At the revTPSS level, inverse perovskite Sc<sub>3</sub>AlC shows an average DOS within approximately ±0.4 eV of the Fermi level of 0.386 states/eV per atom.
At the GGA-PBE level, the neutral O interstitial in rock-salt lanthanum monoarsenide (32-atom host supercell) shows an average DOS within approximately ±0.4 eV of the Fermi level of 0.130 states/eV per atom.